Within PET-MAD-S 1.6 (machine-learned potential), an As atom occupying a Si lattice site (As_Si) in GeSiC in I-4m2 (sublattice concentration 1/10) is found to have a substitution energy of 1.6 eV.
Within GAM, MgCu2SiSe4(100) surface in I-42m (d_slab = 5.7 Å) (remark: doubtful: it includes the strain energy of another functional's geometry) is found to have a surface energy of 0.3 J/m².
Ir2CuAl4 in R-3m was studied in r²SCAN, where its density of states within about 0.4 eV of the Fermi level equals 0.257 states/eV per atom.
Within r²SCAN, a neutral Sc monovacancy (V_Sc) (site 2 of 2) in Sc2InN3 in C2/c (simulation box of 36 atoms) is found to have a mean outward shift of the defect site's first shell of neighbours of 0.153 Å and a largest shift of a host atom of 0.169 Å.
The (110) surface of Pb3Sn2S3Se2 in I4mm (11.8 Å film) was studied in r²SCAN, where its ionization potential equals 4.5 eV.
Within r²SCAN, Zr substituting for Ti in Ti2Rh6B in Fm-3m (1 in 8) is found to have a lattice constant a of 7.858 Å, a mean distance from the doped site to its 12 nearest neighbours of 2.820 Å and a change in volume per atom of 0.895 %.
Within r²SCAN, a Sn atom occupying a Sb lattice site (Sn_Sb) in Ti4AuSbN2 in P-6m2 (sublattice concentration 1/4) is found to have a density of states within about 0.4 eV of the Fermi level of 0.670 states/eV per atom.
Within LDA, a neutral Mo-on-Rh antisite in Zr2MoRh in Fm-3m (32-atom cell) (remark: doubtful) is found to have a density of states within about 0.4 eV of the Fermi level of 0.886 states/eV per atom.
Within r²SCAN, a Se atom occupying a Cl lattice site (Se_Cl) (next to 6 Cs) in Cs3Ag2Cl3Br2 in Fmmm (sublattice concentration 1/9) (remark: doubtful) is found to have a largest spin moment on one atom of 0.875 μB.
A neutral W-on-Ta antisite defect (W_Ta) in TaW2Mo4 in I4mm (simulation box of 35 atoms) was studied in BEEF-vdW, where its density of states within about 0.4 eV of the Fermi level equals 0.505 states/eV per atom.
Within HSE, a Ti atom occupying a Cu lattice site (Ti_Cu) in CuMoO4-III (sublattice concentration 1/4) (remark: not the ground state; doubtful) is found to have a computed widest gap near the Fermi level of 0.950 eV.
Within GGA-PBEsol, a thin film exposing the (010) face of NbW (film thickness ~11 Å, {100}-oriented with respect to the parent cubic axes, Re in place of the outermost W) is found to have a computed band gap of 0.0 eV.
A neutral Sc monovacancy (V_Sc) (9-fold site) in Sc2Zr2BiAs in I4mm (relative to the pure elements, supercell of 30 atoms) was studied in r²SCAN, where its formation energy equals 2.1 eV.
Within r²SCAN, Cr3CN(110) surface in Cmcm (d_slab = 7.9 Å) is found to have a mean distance to the nearest neighbour of 1.916 Å, a distance between the film's outermost nuclei of 6.716 Å and a shortest distance between two atoms of 1.844 Å.
A Si atom occupying a Sn lattice site (Si_Sn) in YRh5SnP2 in P4/mmm (sublattice concentration 1/4) was studied in r2SCAN+SOC, where its substitution energy equals 0.4 eV.
Y3AgZn2 in P4/mmm was studied in HSE, where its computed band gap equals 0.0 eV.
Within HSE, a thin film exposing the (110) face of BaZn (approximately 11 Å thick, with Ca on the outermost Ba sites) is found to have a density of states within about 0.2 eV of the Fermi level of 0.590 states/eV per atom.
Fe substituting for Mo (site 3 of 3) in WMo3Se4Te4 in Pmm2 (1 in 6) was studied in HSE, where its computed widest gap near the Fermi level equals 0.713 eV and its computed gap between filled and empty levels equals 0.713 eV.
Within vdW-DF, Nb6PtAl in Pm-3 (remark: doubtful: it includes the strain energy of another functional's geometry) is found to have a formation energy of -0.3 eV per atom.
Within MS-PBEl, an atomically thin sheet of Te2As2S in R-3m (2-layer) is found to have a hole mass (harmonic mean over directions) of 0.252 m_e.
The (100) surface of VAu in P21/m (10.9 Å film) was studied in HISS, where its computed band gap equals 0.0 eV.
Within GGA-PBEsol, a neutral Pd monovacancy (V_Pd) (14-fold site) in Pd4Bi3 in I4/mmm (simulation box of 35 atoms) is found to have a density of states within about 0.4 eV of the Fermi level of 0.383 states/eV per atom.
V4Al3(100) surface in I4/mmm (d_slab = 6.2 Å) was studied in HSE, where its work function equals 3.4 eV.
W2S3Te in R3m was studied in rev-vdW-DF2, where its volume equals 20 Å³ per atom.
La2Rh3CuGa4 in P-4m2 was studied in GGA-PBEsol, where its formation energy equals -0.7 eV per atom.
Within GGA-PBEsol, a Sn atom occupying an Al lattice site (Sn_Al) in Pt3Al in P4/mbm (sublattice concentration 1/8) is found to have a substitution energy of 1.4 eV.
Ge substituting for As (3-fold site) in MoNiAs in P-62m (1 in 9) was studied in GGA-PBEsol, where its substitution energy equals -0.1 eV.
Within r²SCAN, Mg5Ga4Al4 in I4/m is found to have a density of states within about 0.4 eV of the Fermi level of 0.338 states/eV per atom.
Within HSE12, the (100) surface of KFeAgF6 in C2 (8.8 Å film) is found to have a net magnetic moment of 0.4 μB per atom.
Within HSE, Ge7S2SeTe4 in Cm is found to have a computed widest gap near the Fermi level of 0.687 eV and a computed gap between filled and empty levels of 0.687 eV.
AlY(110) surface in Pm-3m (d_slab = 12.6 Å) was studied in GGA-PBEsol, where its work function equals 3.5 eV.
Within GGA-PBEsol, VCrGe2O8 in Imm2 is found to have a net magnetic moment of 0.2 μB per atom.